compound & space group & method & formation enthalpy [eV atom⁻¹] & experimental value \\
\hline
zinc-blende ScN & - & DFT-LDA & -1.93 & ScN (Fm-3m): formation enthalpy -284.5 kJ/mol (single crystal, 298 K) \\
LiNbO3-type ZnSnO3 & R3c, rhombohedral & GGA-PBEsol & -1.62 & - \\